Computed values

According to r2SCAN+rVV10, (cyclopentadienyl)tris(dimethylamido)hafnium adsorbed on a full inhibitor layer of CF3COOH (bound by CF3COOH → C2O2F3* + ½ H2; 6.1 per nm²) on bare Cu(111) (1.48 nm² cell) (remark: the adsorbed precursor is ionized, so this holds only at about one per cell) has a minimum H(molecule)–F(inhibitor) distance of 2.41 angstrom, a height of the precursor Hf atom above the topmost heavy atom of the undisturbed layer of 3.8 angstrom and a net charge of the adsorbed molecule by Bader charge analysis of 0.49 e.
At the r2SCAN + T-matrix and Boltzmann transport level, a substitutional yttrium dopant in diamond (C) (charge -1, no free-carrier scattering, 1e20 defects/cm³) (remark: this method missed its lab check on dopants that give free carriers) shows an average mass-only phonon-defect scattering rate at 4 THz of 2.7 ns⁻¹, an average mass-only phonon-defect scattering rate at 6 THz of 29 ns⁻¹, an average mass-only phonon-defect scattering rate at 8 THz of 410 ns⁻¹, an average mass-only phonon-defect scattering rate at 12 THz of 160 ns⁻¹, an average mass-only phonon-defect scattering rate at 16 THz of 67 ns⁻¹ and an average mass-only phonon-defect scattering rate at 24 THz of 76 ns⁻¹.
At the r2SCAN+rVV10 level, an isolated Li atom on suspended defect-free single-layer h-BN, strained 4% biaxially in tension (at the transition state for passing through) shows a deformation energy of the sheet of 4.04 eV.
According to DFT-r2SCAN, a free-standing 3.04 nm thick (110) film of cubic AlNi (Pm-3m, no. 221) (15 atomic layers, with 8.6 F atoms/nm² adsorbed in an ordered layer on the top face, 300 K, current along [001]) (remark: not checked against measurements) has a ballistic conductance per unit width for a Fermi level shift of -0.2 eV of 32.3 G₀/nm, a ballistic conductance per unit width for a Fermi level shift of -0.1 eV of 33.5 G₀/nm, a ballistic conductance per unit width for a Fermi level shift of +0.1 eV of 33.7 G₀/nm and a ballistic conductance per unit width for a Fermi level shift of +0.2 eV of 33.1 G₀/nm.
At the RPBE//rev-vdW-DF2 level, CH3CH2C(O)CHCHCCHCH adsorbed on Mo(110) (remark: the same calculation in rev-vdW-DF2 missed its lab check) shows an energy of formation from CH$_{4}$(g), H$_{2}$O(g) and H$_{2}$(g) of 7.86 eV.
According to PBE0-D3(BJ)//ωB97X-D3(BJ), the gas-phase dissociative ionization e⁻ + SbH2(NEtMe) → SbH2⁺ + NEtMe + 2 e⁻ (remark: not checked against measurements) has a thermochemical onset at 0 K of 10.64 eV.
At the DFT-r2SCAN level, arsenic-site fluorine in zinc-blende AlAs (neutral, F relaxed off the site, like an interstitial beside a vacancy) shows a smallest eigenvalue of the on-site force-constant matrix of F of 2.5 eV/Å², an on-site IFC of F (intermediate axis) of 3.1 eV/Å² and an on-site IFC of F (stiffest axis) of 10.0 eV/Å².
At the transition-state theory on r2SCAN+rVV10 level, MoCl5 adsorbed on a full inhibitor layer of acetic acid (bound by AcOH + OH* → C2H3O2* + H2O; 0.7 per nm²) on SiOCH model surface of methylated a-SiO$_{2}$ (2.8 Si-CH$_{3}$/nm², 1.4 OH/nm²) (1.45 nm² cell, gas at 10 Pa) (remark: not checked against measurements; one patch of a glass that a learned potential made; the slab may have a lower form; with estimated vibrations) shows a log10 θ$_{mol}$,eq (fractional, non-reactive) at 400 °C of -9.8.
According to r2SCAN-D4//ωB97X-D3(BJ), the gas-phase dissociation Me2O → OCH3 + CH3 (parent molecule: dimethyl ether) (remark: not checked against measurements) has a BDE at 0 K of 3.14 eV.
According to optB88-vdW//rev-vdW-DF2, Al(Me-amd) adsorbed on Ir(111) (Me-amd: N,N'-dimethylacetamidinate) (remark: the same calculation in rev-vdW-DF2 missed its lab check) has a formation energy w.r.t. Al(s) + CH$_{4}$(g) + NH$_{3}$(g) + H$_{2}$(g) of 0.77 eV.
At the ωB97M-V//ωB97X-D3(BJ) level, the gas-phase dissociation ZnEt(SH)⁻ → ZnEt⁻ + SH (remark: not checked against measurements) shows an E$_{diss}$ at 0 K of 2.96 eV.
According to CCSD(T)//ωB97X-D3(BJ), the gas-phase dissociative ionization e⁻ + BMe(NH2) → BMe⁺ + NH2 + 2 e⁻ (remark: not checked against measurements) has a thermochemical onset at 0 K of 13.30 eV.
According to HSE06-D3(BJ)//r2SCAN+rVV10, the reaction Ru(tmm)(CO)3 → Ru(tmm)(CO)2* + CO (Ru(tmm)(CO)3 = tricarbonyl(trimethylenemethane)ruthenium) at a full inhibitor layer of pivalic acid (bound by tBuCOOH + NH2* → C5H9O2* + NH3; 3.4 per nm²), less one molecule per cell, on a-Si$_{3}$N$_{4}$ with an areal density of 4.3 per nm² for NH$_{2}$ and 4.3 per nm² for NH (1.16 nm² cell) (remark: not checked against measurements; its edge-sharing tetrahedra may be unusually reactive; one patch of a glass that a learned potential made; the slab has a lower form) has a final-state energy with products adsorbed, relative to reactants at infinite separation of 1.10 eV and an overall energy change of reaction from isolated reactants to isolated products of 1.12 eV.
At the r2SCAN ΔSCF level, a hydroxyl's O at interstitial H (charge -1; with two electrons trapped on metals) in low-density amorphous InGaZnO$_{4}$ (5.24 g/cm³) (remark: a learned potential made the glass; without the cell's charged background, about 0.2 eV higher per unit of positive charge; some sites may ionize in a larger cell; some sites aren't minima in HSE06; most sites include a lasting rearrangement of the glass; most sites are probably less stable than at charge +1) shows a mean O 1s binding energy of 32 sites minus that of all O atoms in the defect-free film of 1.00 eV, an O 1s core-level shift (CLS) from the mean O 1s BE of the defect-free film, minimum across 32 sites of 0.05 eV, a highest of 32 site-resolved oxygen 1s binding-energy shifts, with the oxygen mean in the defect-free film taken as zero of 1.74 eV, an average O 1s BE shift for the 3 sites with 1 Ga and 1 Zn nearest neighbors (vs. the O mean in the defect-free film) of 1.19 eV, an average O 1s BE shift for the 6 sites with 2 In and 1 Zn nearest neighbors (vs. the O mean in the defect-free film) of 1.32 eV and an average O 1s chemical shift for oxygen bonded to 3 In (3 sites, relative to the mean oxygen binding energy in the defect-free film) of 1.19 eV.
At the r2SCAN+rVV10 level, Na single atom + 2 V_S (adjacent, both top layer) in free-standing 1H-MoS$_{2}$ monolayer (where it lands from above, in a periodic sheet of 79 atoms) shows a highest occupied level relative to vacuum on the atom side of -4.92 eV and an E$_{LUMO}$ − E$_{vac}$ (atom side) of -4.45 eV.
At the PBE0-D3(BJ) level, the gas-phase reaction WBr5 + SiH4 → WHBr4 + SiH3Br (remark: spin-orbit coupling is treated only roughly) shows a magnitude of the imaginary frequency at the transition state of 167 cm⁻¹, a breaking Si-H bond length in the transition state of 1.737 angstrom, a breaking W-Br bond length in the transition state of 2.655 angstrom, a W-H distance of the forming bond at the TS of 1.771 angstrom and a Br-Si distance of the forming bond at the TS of 2.525 angstrom.
According to r2SCAN + T-matrix and Boltzmann transport, gallium-site molybdenum in 3C-GaP (charge -1, no free-carrier scattering) (remark: this method missed its lab check on dopants that give free carriers; the defect's scattering is probably a little low) has a κ$_{lat}$(300 K) at a defect concentration of 1×10¹⁷ cm⁻³ of 104 W m⁻¹ K⁻¹, a κ$_{ph}$ (T = 300 K, n$_{def}$ = 1 × 10¹⁸ cm⁻³) of 103 W m⁻¹ K⁻¹, a lattice thermal conductivity at room temperature for a defect concentration of 1 × 10¹⁹ cm⁻³ of 100 W m⁻¹ K⁻¹, a lattice thermal conductivity κ$_{L}$ (300 K, 1e20 defects/cm³) of 80.8 W m⁻¹ K⁻¹ and a lattice thermal conductivity κ$_{L}$ (300 K, 1e21 defects/cm³) of 40.2 W m⁻¹ K⁻¹.
At the harmonic transition-state theory on RPBE//rev-vdW-DF2 level, the reaction Ti(Cp)* → Ti* + (Cp)* on Si-terminated C54-TiSi2(111) shows a log10 k$_{fwd}$ (s⁻¹) at 200 °C of -11.9, a log10 k$_{fwd}$ (s⁻¹) at 300 °C of -7.6 and a log10 k$_{fwd}$ (s⁻¹) at 400 °C of -4.5.
At the LC-ωPBE-D3(BJ)/SMD//B3LYP-D4 with no outer waters level, the aqueous conversion of [Co(C4H5NO4)(H2O)3] (octahedral, quartet, ligand bound by 1 amine N and 2 carboxyl O) to [Co(C4H5NO4)(H2O)4] (octahedral, quartet, ligand bound by 1 amine N and 1 carboxyl O) (balanced by liquid water; ligand, in any protonation state: iminodiacetate) (remark: not checked against measurements) shows a standard Gibbs free energy change at 25 °C of 40.4 kJ mol⁻¹.
According to DFT-PBEsol, polar orthorhombic (Pca21) HfO$_{2}$ with Mg on 3.12% of the cation sites and compensating vacancies on 1.56% of the O sites (clamped to the polar phase's (001) plane at 0% biaxial strain, in its own lowest orientation, one quasi-random Hf31MgO63 cell) (remark: not checked against measurements) has a shortest pseudocubic lattice parameter of 5.015 angstrom, a middle pseudocubic lattice parameter of 5.053 angstrom and a length of the longest pseudocubic cell edge of 5.221 angstrom.
At the G0W0@r2SCAN + r2SCAN relaxation energies level, Zn on C's site in 4H-SiC (P63mc) (on the 2b site with 4 Si neighbours at a mean 1.88 Å) (remark: a charge may not be stable; the host's gap may be too narrow; not converged with the cell's size; not checked against measurements) shows a trap level E$_{t}$ − E$_{v}$ (−/2−) of 2.95 eV.
According to r2SCAN+rVV10, non-polar orthorhombic (Pbcn) HfO2 with Y on 6.25% of the cation sites and compensating vacancies on 1.56% of the O sites, with the dopants filling adjacent cation planes in turn, normal to the polar phase's b axis (stress-free, Hf30Y2O63 cell) has a shortest pseudocubic lattice parameter of 4.944 angstrom, a middle pseudocubic lattice parameter of 5.214 angstrom and a length of the longest pseudocubic cell edge of 5.700 angstrom.
According to transition-state theory on HSE06-D3(BJ)//r2SCAN+rVV10, the reaction Cl* + MoOCl4 → MoOCl5* (bound by one of its O in the place of that Cl) on chlorinated (-111) surface of monoclinic HfO$_{2}$ with terminal and bridging Cl coverages of 2.3 and 6.9 nm⁻², respectively (1.31 nm² cell, gas at 10 Pa) (remark: r2SCAN+rVV10 missed its lab check on sticking probabilities; includes the strain of a crowded layer; the product can fall back, so it assumes a further step that takes 1 s) has a base-10 logarithm of the per-site net rate in s⁻¹ at 150 °C, assuming no competing reactions of -12.5, a base-10 logarithm of the per-site net rate in s⁻¹ at 250 °C, assuming no competing reactions of -12.7, a base-10 logarithm of the per-site net rate in s⁻¹ at 350 °C, assuming no competing reactions of -12.9 and a base-10 logarithm of the per-site net rate in s⁻¹ at 450 °C, assuming no competing reactions of -12.9.
According to r2SCAN+rVV10, tetragonal (P42/nmc) ZrO2 with Te on 3.12% of the cation sites (stress-free, one quasi-random Zr31TeO64 cell) has a volume per cation of 33.80 Å3.